First-principles data

HSE06 predicts that the point defect Li_i^0 in SnLi2I4 (space group P-1, No. 2) (35-atom cell, from the pure elements) (remark: doubtful: it includes the strain energy of another functional's geometry) has a defect formation enthalpy ΔH_f of -0.09 eV.
PBEsol predicts that S substituting for Cl in Rb2GeCl4Br2 (space group I4/mmm) (1 in 16) has a substitution energy of 2.50 eV.
HSE06 predicts that wurtzite MgSe has a calculated maximum bandgap in the neighbourhood of the Fermi energy of 3.676 eV and a calculated energy gap between occupied and unoccupied states of 3.676 eV. In the lab, MgSe (zincblende, F-43m) shows a band gap of 4.0 eV.
r2SCAN predicts that the (0001) surface of Ni (space group R-3m) (12.0 Å film) has a magnetic moment of 0.76 μB per atom.
r2SCAN gives the (010) face of Ge3SSeTe (space group Cm, No. 8) (4.0 Å film) (remark: doubtful: it includes the strain energy of another functional's geometry) a surface energy σ of 0.13 J m⁻².
r2SCAN predicts that the (110) face of InPtZr (space group F-43m, No. 216) (11.2 Å film) has a density of states within about 0.2 eV of the Fermi energy of 1.052 states/eV per atom.
r2SCAN predicts that the point defect Nb_Ta (next to 3 S and 3 Se) in Ta2Hf2SSe7 (space group P3m1, No. 156) (1 in 6) has a density of states within about 0.4 eV of the Fermi energy of 0.348 states/eV per atom.
r²SCAN+rVV10 gives the (110) face of Cu5Rh (space group P4/mmm, No. 123) (5.5 Å film) a surface energy σ of 2.17 J m⁻².
r²SCAN+D3(BJ) gives the (100) surface of LuBiO3 (space group Pnma) (9.1 Å film) a conduction band minimum below the vacuum level of 3.16 eV.
HSEsol predicts that UCs2O4 (space group I4/mmm, No. 139) has a calculated direct band gap of 3.875 eV.
MACE-MPA-0 (machine-learned potential) gives CuRh5 (space group C2/m, No. 12) (remark: without LO-TO splitting) a highest Γ-point phonon frequency of 205 1/cm.
BEEF-vdW predicts that Y2BaS3 (space group P-3m1, No. 164) has a density of states within about 0.4 eV of the Fermi energy of 0.394 states/eV per atom.
HSEsol gives the (001) face of ZrGe (space group Pnma, No. 62) (5.4 Å film) a density of states within about 0.2 eV of the Fermi energy of 0.436 states/eV per atom.
HSE06 gives the (101) face of CoCaF4 (space group I4_1/a, No. 88) (9.4 Å film) a surface energy σ of 0.60 J m⁻².
PBEsol predicts that the (010) surface of Pb2CdSe2Te (space group Immm) (9.1 Å film) has a calculated direct band gap of 0.297 eV.
r2SCAN predicts that the (110) face of CrCs4Te4 (space group I-42m, No. 121) (10.6 Å film) has a magnetic moment of 0.22 μB per atom.
HSE06 predicts that RuFe5Ti3Ge3 (space group Imm2, No. 44) has a volumetric mass density of 8.530 g/cc, an average distance from each atom to its closest neighbor of 2.469 Å, a lattice parameter a of 4.082 Å, a b-axis length of 12.24 Å, a lattice parameter c of 5.779 Å and a mean bond length at the Ge site for 14-fold coordination of 2.666 Å.
r2SCAN gives the (010) surface of CaCuBi (space group Pnma) (11.5 Å film) a conduction band minimum below the vacuum level of 3.50 eV.
PBEsol predicts that Sn6CuAu2Ni3 (space group P-3m1, No. 164) (remark: without LO-TO splitting) has a highest Γ-point phonon frequency of 241 1/cm.
LDA predicts that KBaSb (space group F-43m) (remark: doubtful: it includes the strain energy of another functional's geometry) has a ΔE_f of -0.78 eV atom⁻¹.
LDA predicts that the (100) face of Ni2HfSi2 (space group P4/nmm, No. 129) (7.4 Å film) has a calculated band gap E_g of 0.00 eV.
PBEsol gives the (11-20) face of PdVS2 (space group P-6m2, No. 187) (7.7 Å film) an E_vac − E_F of 4.59 eV.
r2SCAN predicts that the (101) surface of V8Sn (space group I4/mmm) (8.6 Å film) has an E_vac − E_F of 3.65 eV.
r2SCAN predicts that the point defect Ta_In (6-fold site) in In3Ni2 (space group P-3m1, No. 164) (1 in 18) has a lattice parameter a of 4.369 Å, a lattice parameter c of 5.303 Å, an average distance from the impurity site to the 6 nearest atoms of 2.527 Å and a ΔV/V (per-atom volumes) of -0.372 %.
PBEsol gives the (100) face of Ir2LaMg4 (space group P4_2/mnm, No. 136) (8.4 Å film) a density of states within about 0.2 eV of the Fermi energy of 0.438 states/eV per atom.
AM05 gives WMo7 (space group R-3m) a density of states within about 0.4 eV of the Fermi energy of 0.661 states/eV per atom.
r2SCAN gives Mg substituting for Si in NiSi2 (space group Fm-3m) (1 in 32) (remark: doubtful) a density of states within about 0.4 eV of the Fermi energy of 0.265 states/eV per atom.
HSE06 gives the (100) face of RhZr4Ge (space group I422, No. 97) (13.1 Å film) an E_vac − E_F of 3.11 eV.
r2SCAN predicts that the (110) face of Al2Ni2PtRu (space group P4mm, No. 99) (5.9 Å film) has an E_vac − E_F of 4.95 eV.
HSE06 predicts that the (10-10) face of Al3PtMg3Ge2 (space group P-62m, No. 189) (11.7 Å film) (remark: doubtful: it includes the strain energy of another functional's geometry) has a surface energy σ of 0.93 J m⁻².
HSE06 gives the point defect Zr_Ce in CoCeGe3 (space group I4mm, No. 107) (1 in 5) (remark: doubtful: the cells may be in different spin or electronic states, so their differences needn't come from the stated change) a density of states within about 0.4 eV of the Fermi energy of 0.494 states/eV per atom.
r2SCAN predicts that the point defect Pd_Ir in IrKCs2Br6 (space group Fm-3m, No. 225) (1 in 4) has a substitution energy of 0.31 eV.